Computed values

## amorphous InGaZnO4, In atom (bonded to 6 O; 3.76 Å from the defect) at an O vacancy holding one H (charge -1; as H on metal; the missing O was bonded to 1 In, 1 Ga and 2 Zn; nearest metals Ga at 2.0 Å, In at 2.1 Å, Zn at 2.3 Å, Zn at 2.4 Å and In at 3.6 Å)
HSE06 on r²SCAN geometries results
remark: such values missed their lab check, which had only other elements; a learned potential made the glass; it may ionize in a larger cell; metals trap two of the electrons, and in HSE06 such forms are almost never as stable as charge +1; the sign means little, as η is near 1
¹¹⁵In quadrupole coupling C_Q (eQV_zz/h): 103 MHz